Relaxed structures from a DFT study of interstitial H near the interface of Al2O3 on Si(001)

They can include metastable forms and reference structures, such as a clean host or a free molecule. Learned potentials proposed many of the starting structures, and made any amorphous part.

A periodic cell (Al54H5O93Si104, charge +1), relaxed in r2SCAN:
256
Lattice="10.8885 0 0 0 10.8885 0 0.0498 0.3116 31.9149" pbc="T T T"
O 1.451 4.247 0.028
O 4.03 7.095 0.103
Si 8.366 2.579 0.54
Si 0.236 5.297 0.516
Si 5.101 5.923 0.525
Si 6 10.431 0.482
Si 7.731 8.763 0.626
Si 10.69 0.437 0.672
Si 2.561 3.189 0.683
Si 3.038 8.258 0.706
Si 6.858 1.34 1.828
Si 1.377 6.965 1.794
Si 6.8 6.976 1.829
Si 1.426 1.551 1.945
Si 9.561 4.167 1.862
Si 9.486 9.696 1.872
Si 4.099 4.343 1.973
Si 4.308 9.683 1.99
Si 5.508 2.841 3.137
Si 8.201 5.592 3.148
Si 2.836 0.158 3.219
Si 0.027 8.314 3.159
Si 8.196 0.138 3.331
Si 10.89 2.857 3.308
Si 2.7 5.663 3.297
Si 5.537 8.272 3.361
Si 6.849 4.22 4.527
Si 9.552 6.958 4.548
Si 1.41 9.675 4.534
Si 4.148 1.541 4.584
Si 1.375 4.251 4.627
Si 9.554 1.504 4.663
Si 4.097 6.963 4.657
Si 6.874 9.647 4.693
Si 0.057 0.126 5.94
Si 2.762 2.879 5.948
Si 5.484 5.565 5.929
Si 5.48 0.161 5.973
Si 8.185 2.895 5.962
Si 0.015 5.615 5.959
Si 2.739 8.339 5.965
Si 8.24 8.287 5.996
Si 1.394 1.503 7.302
Si 6.843 1.523 7.333
Si 4.123 4.234 7.304
Si 9.551 4.248 7.324
Si 6.837 6.928 7.313
Si 1.391 6.968 7.327
Si 4.104 9.685 7.327
Si 9.604 9.667 7.324
Si 2.723 0.135 8.674
Si 8.228 0.146 8.665
Si 0.028 2.864 8.667
Si 5.469 2.888 8.671
Si 2.771 5.594 8.667
Si 8.205 5.605 8.689
Si 0.05 8.325 8.7
Si 5.474 8.304 8.669
Si 4.07 1.529 9.98
Si 1.39 4.237 10.014
Si 6.831 4.253 10.032
Si 9.557 6.989 10.043
Si 6.866 9.666 10.014
Si 9.572 1.491 10.062
Si 4.128 6.941 10.055
Si 1.389 9.672 10.085
Si 5.442 0.152 11.28
Si 2.727 2.854 11.372
Si 8.211 2.903 11.381
Si 0.038 5.618 11.359
Si 5.528 5.615 11.434
Si 2.757 8.288 11.417
Si 8.194 8.318 11.438
Si 0.031 0.14 11.471
Si 6.616 1.685 12.6
Si 4.143 4.184 12.68
Si 9.546 4.299 12.716
Si 4.175 9.68 12.68
Si 1.407 1.513 12.802
Si 1.39 6.912 12.781
Si 9.573 9.621 12.845
Si 6.901 6.955 12.856
H 7.337 0.571 13.49
Si 10.853 2.934 14.048
Si 2.822 5.512 14.018
Si 5.536 8.415 14.102
Si 2.842 10.98 14.062
Si 5.396 2.882 14.199
Si 8.267 5.562 14.235
Si 10.899 8.228 14.184
Si 8.367 10.811 14.529
Si 4.151 6.972 15.269
Si 1.446 4.175 15.378
Si 1.43 9.663 15.376
Si 6.824 4.183 15.54
Si 4.088 1.436 15.574
Si 9.516 1.696 15.56
Si 9.592 6.913 15.705
Si 6.736 9.608 15.805
Si 0.457 0.587 16.439
Si 2.159 2.27 16.596
Si 2.673 8.136 16.63
Si 5.663 5.866 16.661
Si 0.523 5.791 16.773
Si 5.583 0.422 17.135
Si 7.929 2.725 17.07
Si 7.963 8.024 17.086
O 1.573 7.011 17.157
O 6.851 6.818 17.337
O 6.959 1.371 17.52
H 4.839 5.303 17.748
O 3.609 8.718 17.795
H 0.112 0.284 17.853
O 0.436 5.025 18.211
O 2.207 2.34 18.251
O 8.524 8.707 18.425
O 8.278 3.36 18.482
O 5.178 0.372 18.757
Al 1.621 0.848 19.32
Al 1.059 3.626 19.274
O 1.513 10.026 19.268
Al 7.024 0.872 19.45
Al 3.756 8.262 19.459
O 8.784 0.6 19.609
O 2.506 4.664 19.602
O 5.458 7.626 19.579
O 0.339 2.045 19.676
O 5.428 4.708 19.816
Al 1.177 6.047 19.774
O 7.939 5.617 19.875
Al 6.275 6.163 20.029
O 2.267 7.473 19.994
Al 8.654 9.618 19.957
O 10.71 7.208 20.103
Al 7.638 3.782 20.174
O 6.586 2.297 20.324
O 6.911 10.143 20.319
Al 0.876 8.783 20.361
O 2.891 1.043 20.541
Al 4.432 11.08 20.458
Al 9.834 1.593 20.641
Al 3.919 4.43 20.58
O 0.272 4.683 20.579
Al 9.146 6.623 20.726
O 4.292 9.381 20.723
O 10.192 9.634 20.804
Al 6.038 8.686 21
O 8.107 8.106 21.105
O 9.079 3.124 21.17
O 4.147 3.035 21.63
O 6.109 6.65 21.774
O 5.249 0.725 21.938
O 10.638 0.93 22.044
O 3.424 5.505 22
Al 2.809 1.931 22.077
Al 5.86 2.5 22.083
O 6.94 4.064 22.055
O 1.4 9.217 22.113
Al 10.471 4.426 22.168
O 9.104 5.679 22.25
O 1.526 3.145 22.362
Al 10.658 10.034 22.523
Al 4.667 6.473 22.758
O 6.239 9.141 22.757
O 7.383 1.672 22.912
Al 8.226 8.448 22.909
Al 6.689 10.932 22.93
Al 8.342 3.12 22.983
Al 2.195 4.658 22.983
O 0.741 5.617 23.061
Al 7.242 5.575 23.113
O 10.017 8.307 23.183
O 3.998 7.966 23.274
O 8.378 10.224 23.251
O 2.182 0.917 23.35
Al 2.447 8.778 23.418
Al 0.427 1.789 23.54
O 10.085 3.161 23.46
O 5.308 2.73 23.969
O 5.506 5.565 23.979
Al 10.923 6.998 23.961
O 7.67 7.147 23.966
O 10.762 10.832 24.248
O 7.964 4.344 24.316
Al 4.998 9.184 24.289
O 3.012 4.121 24.423
O 5.764 10.832 24.52
O 1.482 7.854 24.584
Al 4.77 4.206 24.714
O 3.231 9.783 24.71
Al 9.148 10.493 24.846
Al 2.179 0.453 25.103
Al 5.098 1.427 25.101
O 1.055 2.057 25.317
O 10.262 6.162 25.362
Al 8.882 5.063 25.601
O 3.47 1.587 25.716
Al 7.411 7.68 25.659
O 5.721 8.286 25.651
O 8.562 9.054 25.699
Al 2.326 3.173 25.863
O 8.579 0.621 26.19
Al 2.008 8.437 26.215
O 7.727 6.094 26.449
O 1.457 10.221 26.435
O 4.5 4.348 26.488
O 1.858 4.925 26.534
O 5.897 2.031 26.567
O 9.885 4.226 26.816
O 3.48 7.44 26.762
Al 0.292 5.744 26.919
Al 3.395 5.706 27.066
Al 7.372 1.377 27.181
O 0.809 7.52 27.192
Al 5.193 8.11 27.42
Al 8.24 9.755 27.368
O 2.736 2.904 27.744
Al 4.734 2.867 27.678
O 7.266 8.288 27.679
Al 0.42 10.865 27.736
Al 9.687 2.981 27.997
O 9.951 9.724 27.959
O 7.976 2.652 28.182
Al 7.624 6.588 28.175
O 7.062 10.89 28.213
O 10.628 1.521 28.335
O 5.666 6.546 28.268
O 4.688 9.428 28.376
O 9.448 6.883 28.527
Al 10.651 8.132 28.49
O 0.53 5.224 28.685
O 4.437 1.355 28.767
O 3.324 5.284 28.85
Al 2.709 1.541 28.947
Al 1.918 4.194 28.897
O 1.805 10.939 28.93
O 5.607 3.778 28.956
Al 5.46 10.757 29.111
O 7.968 5.225 29.299
Al 5.01 5.402 29.415
Al 7.289 3.639 29.528
Al 9.821 5.408 29.616
O 9.917 3.514 29.688
O 1.657 2.686 29.907
O 0.571 8.574 29.898
Al 10.858 2.071 30.175
Al 1.407 9.941 30.371
O 5.704 10.921 30.832
O 0.392 0.425 31.027
O 5.53 5.554 31.035
O 7.532 3.159 31.152
O 10.291 6.021 31.165
H 8.202 8.694 31.158
H 3.436 2.877 31.528
O 2.628 9.629 31.5
O 9.783 1.984 31.884

A periodic cell (Al54H5O93Si104, net moment 1 μB), relaxed in r2SCAN:
256
Lattice="10.8885 0 0 0 10.8885 0 0.0498 0.3116 31.9149" pbc="T T T"
O 1.443 4.232 0.029
O 4.027 7.081 0.1
Si 8.362 2.57 0.541
Si 0.231 5.285 0.52
Si 5.1 5.91 0.526
Si 5.998 10.417 0.484
Si 7.727 8.747 0.623
Si 10.689 0.429 0.67
Si 2.555 3.175 0.683
Si 3.037 8.244 0.707
Si 6.859 1.323 1.829
Si 1.377 6.949 1.798
Si 6.799 6.96 1.831
Si 1.425 1.536 1.946
Si 9.559 4.153 1.866
Si 9.486 9.679 1.865
Si 4.098 4.326 1.97
Si 4.307 9.666 1.992
Si 5.507 2.823 3.139
Si 2.834 0.141 3.222
Si 8.198 5.575 3.152
Si 0.025 8.299 3.16
Si 8.198 0.116 3.331
Si 10.889 2.84 3.311
Si 2.701 5.644 3.299
Si 5.536 8.253 3.363
Si 6.849 4.199 4.53
Si 1.409 9.657 4.537
Si 4.149 1.522 4.587
Si 1.378 4.231 4.631
Si 9.551 6.941 4.551
Si 9.558 1.479 4.663
Si 4.099 6.941 4.66
Si 6.875 9.625 4.696
Si 0.061 0.107 5.948
Si 5.484 5.541 5.935
Si 5.482 0.14 5.976
Si 2.765 2.859 5.956
Si 8.186 2.867 5.96
Si 0.015 5.595 5.96
Si 2.74 8.318 5.965
Si 8.239 8.264 6.003
Si 1.402 1.48 7.312
Si 6.845 1.5 7.339
Si 4.129 4.209 7.316
Si 9.554 4.217 7.318
Si 1.393 6.947 7.327
Si 6.84 6.898 7.321
Si 9.602 9.647 7.33
Si 4.103 9.664 7.327
Si 2.738 0.118 8.687
Si 8.23 0.125 8.675
Si 0.03 2.841 8.671
Si 5.476 2.862 8.686
Si 2.771 5.573 8.671
Si 8.203 5.553 8.689
Si 0.051 8.302 8.699
Si 5.473 8.281 8.667
Si 4.101 1.491 10.007
Si 1.396 4.211 10.019
Si 9.564 6.938 10.02
Si 6.857 9.641 10.015
Si 9.572 1.482 10.072
Si 6.854 4.199 10.06
Si 4.131 6.919 10.058
Si 1.389 9.653 10.083
Si 5.489 0.146 11.324
Si 2.739 2.828 11.371
Si 8.189 2.827 11.436
Si 0.039 5.589 11.363
Si 5.537 5.584 11.425
Si 2.754 8.272 11.414
Si 8.2 8.268 11.392
Si 0.023 0.118 11.466
Si 4.163 4.155 12.677
Si 9.54 4.27 12.718
Si 4.17 9.669 12.668
Si 1.401 1.5 12.801
Si 6.79 1.452 12.781
Si 1.378 6.911 12.78
Si 6.9 6.939 12.841
Si 9.518 9.606 12.797
Si 2.85 5.519 13.995
Si 5.449 2.834 14.146
Si 0.032 2.987 14.052
Si 5.514 8.392 14.09
Si 7.993 10.838 14.128
Si 2.857 10.986 14.061
Si 8.268 5.558 14.229
Si 10.865 8.248 14.167
H 8.849 0.971 14.945
Si 4.144 6.968 15.263
Si 1.417 9.673 15.348
Si 1.506 4.207 15.375
Si 6.806 4.18 15.511
Si 4.125 1.461 15.56
Si 9.595 6.914 15.697
Si 6.726 9.618 15.739
Si 9.832 2.123 15.913
Si 0.536 0.622 16.468
Si 2.211 2.3 16.591
Si 5.673 5.882 16.644
Si 2.664 8.15 16.608
Si 0.536 5.8 16.763
Si 7.966 8.059 17.048
Si 5.608 0.425 17.094
Si 7.903 2.788 17.088
O 1.565 7.038 17.163
O 6.847 6.856 17.32
O 6.996 1.367 17.496
H 4.873 5.322 17.751
O 3.594 8.739 17.779
H 0.279 0.282 17.894
O 0.454 5.051 18.218
O 2.239 2.376 18.255
O 8.498 8.743 18.408
O 8.154 3.41 18.523
O 5.202 0.383 18.729
Al 1.094 3.629 19.247
Al 1.632 0.853 19.287
O 1.554 10.02 19.311
Al 7.028 0.902 19.417
Al 3.724 8.305 19.447
O 8.787 0.627 19.602
O 2.534 4.684 19.59
O 5.43 7.646 19.581
O 0.358 2.057 19.68
O 5.471 4.698 19.846
Al 1.179 6.051 19.761
O 7.926 5.653 19.882
Al 8.647 9.648 19.939
Al 6.268 6.197 20.011
O 2.263 7.479 20.005
O 10.706 7.208 20.112
Al 7.549 3.815 20.189
O 6.906 10.182 20.328
Al 4.456 0.222 20.431
O 6.556 2.28 20.352
Al 0.872 8.781 20.367
O 2.91 1.064 20.513
Al 9.834 1.63 20.625
Al 3.934 4.434 20.577
O 0.313 4.671 20.586
Al 9.127 6.658 20.717
O 4.29 9.415 20.71
O 10.184 9.64 20.795
Al 6.025 8.719 20.985
O 8.088 8.134 21.098
O 9.053 3.153 21.163
O 4.144 3.047 21.64
O 6.102 6.653 21.771
O 5.215 0.733 21.963
O 10.611 0.945 22.042
O 3.418 5.505 21.999
Al 2.831 1.906 22.07
Al 5.845 2.498 22.099
O 6.921 4.069 22.067
Al 10.435 4.451 22.141
O 1.383 9.216 22.119
O 9.09 5.708 22.242
O 1.54 3.109 22.39
Al 10.649 10.047 22.514
Al 4.656 6.482 22.748
O 6.227 9.148 22.753
O 7.367 1.68 22.931
Al 8.209 8.461 22.901
Al 6.674 10.939 22.931
Al 8.333 3.126 22.975
Al 2.181 4.65 22.969
O 0.728 5.612 23.054
Al 7.229 5.589 23.105
O 10 8.313 23.179
O 2.187 0.886 23.336
O 3.987 7.977 23.266
O 8.361 10.232 23.262
O 10.078 3.184 23.442
Al 2.432 8.778 23.418
Al 0.44 1.825 23.502
Al 10.908 6.997 23.946
O 5.292 2.738 23.98
O 5.493 5.582 23.98
O 7.659 7.159 23.964
O 10.766 10.823 24.244
O 7.956 4.356 24.311
Al 4.986 9.184 24.289
O 2.999 4.143 24.427
O 5.742 10.831 24.524
O 1.469 7.845 24.577
Al 4.758 4.22 24.71
O 3.205 9.758 24.743
Al 9.152 10.493 24.845
Al 2.142 0.45 25.091
Al 5.075 1.428 25.102
O 1.043 2.069 25.29
O 10.255 6.165 25.358
Al 8.876 5.068 25.595
O 3.446 1.581 25.707
Al 7.407 7.686 25.654
O 5.716 8.29 25.652
O 8.562 9.055 25.705
Al 2.318 3.171 25.85
O 8.573 0.62 26.193
Al 2.01 8.45 26.196
O 7.723 6.101 26.448
O 1.433 10.23 26.438
O 4.498 4.353 26.488
O 1.851 4.92 26.548
O 5.881 2.025 26.569
O 9.877 4.229 26.813
O 3.475 7.442 26.76
Al 0.286 5.753 26.913
Al 3.39 5.709 27.062
Al 7.362 1.378 27.177
O 0.808 7.529 27.182
Al 5.187 8.113 27.418
Al 8.234 9.758 27.369
O 2.736 2.901 27.735
Al 4.728 2.871 27.679
O 7.257 8.293 27.683
Al 0.409 10.865 27.745
Al 9.678 2.984 27.994
O 9.941 9.726 27.969
O 7.967 2.656 28.177
Al 7.619 6.593 28.174
O 7.055 10.894 28.214
O 10.619 1.524 28.335
O 5.66 6.549 28.268
O 4.681 9.432 28.374
O 9.443 6.888 28.528
Al 10.649 8.134 28.485
O 0.52 5.232 28.682
O 4.432 1.359 28.773
O 3.319 5.285 28.846
Al 2.703 1.545 28.945
Al 1.909 4.198 28.875
O 1.802 10.941 28.931
O 5.604 3.781 28.955
Al 5.454 10.758 29.113
O 7.963 5.229 29.297
Al 5.004 5.403 29.415
Al 7.285 3.641 29.529
Al 9.816 5.412 29.616
O 9.909 3.517 29.684
O 1.646 2.693 29.893
O 0.573 8.574 29.89
Al 10.851 2.075 30.177
Al 1.408 9.939 30.371
O 5.7 10.913 30.833
O 0.394 0.424 31.023
O 5.53 5.547 31.032
O 7.531 3.155 31.15
O 10.289 6.016 31.167
H 8.191 8.679 31.152
H 3.424 2.863 31.521
O 2.627 9.615 31.499
O 9.781 1.976 31.876

A periodic cell (Al54H5O93Si104, charge +1), relaxed in r2SCAN:
256
Lattice="10.8885 0 0 0 10.8885 0 0.0498 0.3116 31.9149" pbc="T T T"
O 1.462 4.244 0.025
O 4.039 7.089 0.102
Si 8.373 2.575 0.541
Si 0.245 5.292 0.515
Si 5.111 5.917 0.523
Si 6.01 10.425 0.482
Si 7.742 8.757 0.623
Si 10.699 0.432 0.67
Si 2.571 3.185 0.678
Si 3.047 8.252 0.703
Si 6.871 1.331 1.831
Si 1.389 6.957 1.795
Si 6.813 6.969 1.825
Si 1.439 1.544 1.938
Si 9.573 4.159 1.862
Si 9.498 9.688 1.869
Si 4.111 4.335 1.971
Si 4.319 9.674 1.987
Si 5.521 2.834 3.137
Si 8.213 5.585 3.145
Si 2.849 0.151 3.215
Si 0.04 8.308 3.158
Si 8.212 0.129 3.333
Si 0.017 2.848 3.303
Si 2.714 5.655 3.296
Si 5.551 8.262 3.357
Si 6.864 4.211 4.526
Si 9.565 6.95 4.545
Si 1.426 9.668 4.531
Si 4.164 1.531 4.582
Si 1.391 4.238 4.624
Si 9.576 1.493 4.663
Si 4.115 6.952 4.656
Si 6.889 9.634 4.691
Si 0.08 0.118 5.944
Si 2.779 2.869 5.947
Si 5.501 5.555 5.931
Si 5.499 0.151 5.969
Si 8.204 2.885 5.957
Si 0.028 5.602 5.95
Si 2.758 8.332 5.96
Si 8.253 8.274 5.997
Si 1.422 1.492 7.309
Si 6.865 1.509 7.329
Si 4.143 4.218 7.304
Si 9.566 4.241 7.321
Si 6.855 6.914 7.321
Si 1.411 6.952 7.312
Si 4.125 9.675 7.324
Si 9.619 9.659 7.32
Si 2.765 0.134 8.684
Si 8.246 0.133 8.669
Si 0.042 2.854 8.659
Si 5.499 2.878 8.669
Si 2.792 5.586 8.659
Si 8.216 5.581 8.699
Si 0.063 8.301 8.678
Si 5.494 8.298 8.67
Si 4.15 1.494 10.002
Si 1.401 4.231 9.999
Si 9.574 6.976 10.035
Si 1.418 9.639 10.05
Si 6.879 9.657 10.022
Si 9.581 1.502 10.06
Si 6.859 4.216 10.052
Si 4.151 6.926 10.051
Si 2.8 2.886 11.329
Si 5.535 0.165 11.351
Si 8.173 2.829 11.426
Si 0.062 5.618 11.353
Si 5.552 5.602 11.431
Si 2.776 8.275 11.405
Si 8.22 8.313 11.429
Si 10.902 10.966 11.412
Si 1.632 1.3 12.585
Si 4.181 4.181 12.703
Si 9.497 4.327 12.66
Si 4.23 9.638 12.655
Si 6.824 1.474 12.834
Si 1.384 6.935 12.774
Si 6.916 6.955 12.851
Si 9.522 9.671 12.858
H 0.63 2.024 13.609
Si 2.826 5.531 13.997
Si 5.552 8.398 14.112
Si 2.929 10.92 14.079
Si 5.451 2.853 14.172
Si 8.261 5.573 14.246
Si 10.878 8.265 14.165
Si 8.136 0.144 14.274
Si 10.617 3.188 14.287
Si 4.136 6.983 15.273
Si 1.477 4.23 15.41
Si 1.421 9.682 15.361
Si 4.097 1.472 15.57
Si 9.427 1.647 15.592
Si 6.807 4.195 15.551
Si 9.594 6.949 15.695
Si 6.757 9.686 15.737
Si 0.441 0.615 16.406
Si 2.149 2.28 16.583
Si 2.665 8.167 16.632
Si 5.669 5.908 16.659
Si 0.515 5.839 16.79
Si 7.966 8.103 17.043
Si 5.561 0.421 17.133
Si 7.897 2.732 17.091
O 1.56 7.055 17.176
O 6.849 6.9 17.278
O 6.921 1.387 17.543
H 0.129 0.295 17.825
H 4.883 5.361 17.779
O 3.601 8.743 17.798
O 2.189 2.35 18.237
O 0.422 5.05 18.213
O 8.517 8.754 18.403
O 8.262 3.366 18.498
O 5.154 0.363 18.758
Al 1.606 0.858 19.311
Al 1.041 3.638 19.27
O 1.488 10.036 19.262
Al 7.002 0.88 19.453
Al 3.747 8.267 19.458
O 8.766 0.614 19.612
O 2.489 4.67 19.603
O 5.449 7.629 19.574
O 0.324 2.055 19.67
O 5.407 4.71 19.827
Al 1.164 6.057 19.785
O 7.918 5.624 19.874
Al 6.255 6.165 20.036
O 2.255 7.482 19.994
Al 8.64 9.634 19.95
O 10.695 7.216 20.107
Al 7.621 3.788 20.183
O 6.567 2.304 20.332
O 6.896 10.152 20.323
Al 0.86 8.793 20.359
O 2.875 1.048 20.536
Al 4.414 11.08 20.457
Al 9.821 1.602 20.64
Al 3.899 4.432 20.586
O 0.256 4.689 20.579
Al 9.128 6.63 20.724
O 4.28 9.381 20.726
O 10.175 9.642 20.804
Al 6.029 8.689 20.998
O 8.09 8.113 21.099
O 9.066 3.133 21.176
O 4.128 3.038 21.636
O 6.092 6.657 21.776
O 5.23 0.728 21.939
O 10.626 0.938 22.042
O 3.405 5.509 22.003
Al 2.793 1.93 22.075
Al 5.843 2.503 22.086
O 6.925 4.07 22.059
O 1.385 9.225 22.111
Al 10.45 4.43 22.167
O 9.087 5.685 22.248
O 1.51 3.145 22.366
Al 10.643 10.042 22.522
Al 4.65 6.477 22.759
O 6.228 9.143 22.757
O 7.367 1.676 22.913
Al 8.212 8.453 22.906
Al 6.675 10.935 22.928
Al 8.327 3.123 22.988
Al 2.177 4.659 22.988
O 0.724 5.619 23.06
Al 7.229 5.58 23.116
O 10.003 8.311 23.181
O 2.17 0.917 23.35
O 3.984 7.971 23.275
O 8.365 10.229 23.25
Al 2.434 8.784 23.415
Al 0.415 1.795 23.54
O 10.07 3.166 23.465
O 5.296 2.734 23.971
O 5.492 5.57 23.979
Al 10.909 7.002 23.96
O 7.659 7.152 23.967
O 10.749 10.837 24.246
O 7.95 4.349 24.32
Al 4.987 9.186 24.29
O 3 4.124 24.425
O 5.751 10.834 24.519
O 1.469 7.857 24.58
Al 4.758 4.209 24.715
O 3.218 9.784 24.714
Al 9.136 10.498 24.845
Al 2.167 0.455 25.103
Al 5.087 1.429 25.102
O 1.045 2.06 25.317
O 10.253 6.163 25.362
Al 8.873 5.065 25.602
O 3.46 1.588 25.716
Al 7.403 7.684 25.66
O 5.712 8.289 25.653
O 8.553 9.058 25.7
Al 2.317 3.174 25.865
O 8.571 0.625 26.191
Al 2 8.44 26.21
O 1.444 10.223 26.434
O 4.493 4.351 26.489
O 1.851 4.926 26.536
O 7.72 6.097 26.45
O 5.888 2.032 26.568
O 9.877 4.228 26.817
O 3.472 7.442 26.763
Al 0.284 5.746 26.919
Al 3.387 5.708 27.068
Al 7.365 1.38 27.182
O 0.802 7.522 27.188
Al 5.185 8.112 27.422
Al 8.234 9.756 27.37
O 2.731 2.905 27.745
Al 4.728 2.869 27.68
O 7.259 8.29 27.68
Al 0.413 10.865 27.738
Al 9.68 2.981 27.999
O 9.944 9.725 27.962
O 7.97 2.653 28.185
Al 7.618 6.589 28.177
O 7.056 10.891 28.214
O 10.623 1.522 28.337
O 5.66 6.548 28.269
O 4.682 9.43 28.38
O 9.443 6.885 28.531
Al 10.646 8.133 28.49
O 0.524 5.225 28.685
O 4.433 1.357 28.771
Al 2.704 1.542 28.947
Al 1.912 4.195 28.899
O 3.318 5.285 28.852
O 1.803 10.938 28.928
O 5.603 3.779 28.957
Al 5.456 10.758 29.113
O 7.964 5.226 29.301
Al 5.005 5.402 29.415
Al 7.284 3.64 29.533
Al 9.817 5.408 29.618
O 9.914 3.514 29.69
O 1.652 2.686 29.908
O 0.572 8.572 29.895
Al 10.855 2.069 30.176
Al 1.411 9.937 30.368
O 5.709 10.921 30.833
O 0.396 0.421 31.024
O 5.536 5.548 31.033
O 7.535 3.157 31.155
O 10.296 6.017 31.168
H 8.213 8.69 31.155
H 3.447 2.877 31.52
O 2.633 9.621 31.497
O 9.788 1.978 31.882
